Computed values

crystal & symmetry & functional & calculated energy band gap [eV] \\
\hline
CuAlI$_{2}$Cl$_{2}$ & C2, monoclinic & HSE06 & 4.1 \\
LuNi$_{4}$Cd & F-43m, cubic & r2SCAN & 0.0 \\
Y$_{6}$PdGe$_{2}$ & P-62m, hexagonal & r2SCAN & 0.0 \\
NiInIO6 & P42nm & r2SCAN & 1.0 \\